Calculated properties

Compound	Space group	Method	Distance between the nearest silicon and oxygen atoms [Å]	Distance between the nearest gallium and oxygen atoms [Å]	Distance between the nearest lithium and oxygen atoms [Å]
LiGaSi<sub>2</sub>O<sub>6</sub> clinopyroxene	#15	r²SCAN	1.60	1.90	2.03